DFT results

Ru5Si3(100) on aluminum nitride (10-10)
functional: r²SCAN+rVV10
remark: this method failed a lab check: work of separation
work of separation: 2.78 J/m²

WSe2 bilayer
functional: r²SCAN+rVV10
normal stiffness: 70.7 GPa/nm
shear stiffness: 24.4 GPa/nm
gap between the layers' outermost nuclei: 3.26 Å

molybdenum disilicide (001)/scandium fluoride (110)
functional: r²SCAN+rVV10 with HSE06 band edges
remark: this method failed a lab check: a barrier's change between two metals on one substrate
electron barrier: 2.06 eV
hole barrier: 6.74 eV

Fm-3m K2Te(111) on P63/mmc Na3P(0001), fit 2
functional: r²SCAN+rVV10 with HSE06 band edges
valence offset (film less substrate): -1.04 eV
conduction offset (film less substrate): 0.587 eV

ZnIn2SnN4 (space group Pmn21, no. 31)
functional: derived from HSE06 and from an estimate of the branch point (r²SCAN)
shifted height of the branch point above the conduction-band bottom: 0.69 eV

LiRhO2(0001) on Mg4Nb2O9(0001)
functional: r²SCAN+rVV10
work of separation: 2.04 J/m²
shortest distance across: 1.97 Å
interface dipole: -1.11 eV

AgLaOS(001)/yttrium nitride (100) interface
functional: r²SCAN+rVV10 with HSE06 band edges
valence offset (film less substrate): -0.582 eV
conduction offset (film less substrate): 0.747 eV

iridium oxide (100) on hafnium silicate (101)
functional: r²SCAN+rVV10
shortest distance across: 2.09 Å
interface dipole: 2.05 eV

BeZn2P2 (space group P42/nmc)
functional: r²SCAN
volume: 16 Å³ per atom

calcium fluoride (111)/lanthanum copper oxysulfide (001) interface
functional: r²SCAN+rVV10 with HSE06 band edges
valence offset (film less substrate): -5.18 eV
conduction offset (film less substrate): 1.46 eV

P6322 Ni3N(0001) on P42/mnm SnO2(100), fit 2
functional: r²SCAN+rVV10
remark: this method failed a lab check: work of separation
work of separation: 2.07 J/m²

SrTiO3/SrGeO3 on La0.5Y0.5GaO3(001)
functional: a dielectric-dependent hybrid + spin-orbit coupling
hole barrier from the first layer into the second: 0.125 eV
computed first layer's gap: 3.57 eV
computed second layer's gap: 2.39 eV

V2SiO4 (space group Pmma)
functional: r²SCAN
density: 4.60 g/cm³
energy above competing phases: 22 meV/atom
cohesive energy: 6.22 eV/atom

barium stannate (110) on orthorhombic calcium stannate (001)
functional: r²SCAN+rVV10
work of separation: 3.15 J/m²
shortest distance across: 2.05 Å
interface dipole: 0.207 eV

P-421c Pd4S(001) on Fm-3m TaC(100)
functional: r²SCAN+rVV10
work of separation: 3.12 J/m²
shortest distance across: 2.03 Å
contact potential: 1.11 eV

scandium diboride (10-11) on monoclinic hafnium oxide (11-1)
functional: r²SCAN+rVV10
remark: this method failed a lab check: work of separation
work of separation: 1.58 J/m²

barium fluoride (110) on ScAlN2(110) [wurtzite (10-10)]
functional: r²SCAN+rVV10
work of separation: 1.15 J/m²
shortest distance across: 1.80 Å
interface dipole: -1.18 eV

Pm-3m TlCl(100) on Fd-3m C(100)
functional: r²SCAN+rVV10
shortest distance across: 2.21 Å

copper(110)/aluminum nitride (11-20)
functional: r²SCAN+rVV10 with HSE06 band edges
remark: this method failed a lab check: a barrier's change between two metals on one substrate
electron barrier: 3.01 eV
hole barrier: 2.63 eV

barium selenide (100)/cadmium telluride (100) interface
functional: r²SCAN+rVV10 with HSE06 band edges
valence offset (film less substrate): -0.830 eV
conduction offset (film less substrate): 0.546 eV

Pnma LaGaO3(100) on Pnma LaCrO3(100)
functional: r²SCAN+rVV10 with HSE06 band edges
valence offset (film less substrate): -0.907 eV
conduction offset (film less substrate): 0.191 eV

cubic hafnium oxide (110)/Ba3As14(010) interface
functional: r²SCAN+rVV10 with HSE06 band edges
valence offset (film less substrate): -2.87 eV
conduction offset (film less substrate): 0.799 eV

titanium diselenide (0001) on vanadium monoboride (010)
functional: r²SCAN+rVV10
work of separation: 2.40 J/m²
shortest distance across: 2.39 Å
contact potential: 1.51 eV

calcium molybdate (001) on bismuth telluride (0001)
functional: r²SCAN+rVV10
work of separation: 0.269 J/m²
shortest distance across: 3.15 Å
interface dipole: 0.272 eV

neodymium(0001) on aluminum nitride (10-10)
functional: r²SCAN+rVV10
shortest distance across: 2.54 Å
interface dipole: -0.219 eV

NiRhBeSi (space group Pmmm, no. 47)
functional: r²SCAN
density: 7.61 g/cm³
cohesive energy: 5.22 eV/atom
states at Fermi level: 0.327 per eV per atom

rhodium(001)/hafnium oxide (101) (tetragonal zirconia structure)
functional: r²SCAN+rVV10
spacing: 1.63 Å

molybdenum ditelluride/hafnium diselenide vdW heterojunction
functional: r²SCAN+rVV10 with HSE06 band edges
electron barrier from the lower sheet into the upper: 0.950 eV

tungsten carbide (10-10) on dimolybdenum nitride (101), fit 4
functional: r²SCAN+rVV10
work of separation: 5.36 J/m²
shortest distance across: 1.93 Å
contact potential: 1.78 eV

PrHS (space group P63/mmc)
functional: r²SCAN
shear modulus: 62 GPa
Young's modulus: 150 GPa

R3m InGaZnO4(11-20) on P42/mnm TiO2(101)
functional: r²SCAN+rVV10 with HSE06 band edges
valence offset (film less substrate): -0.272 eV
conduction offset (film less substrate): -0.660 eV

strontium selenide (100)/barium sulfide (100) interface
functional: r²SCAN+rVV10 with HSE06 band edges
valence offset (film less substrate): 0.512 eV
conduction offset (film less substrate): 0.386 eV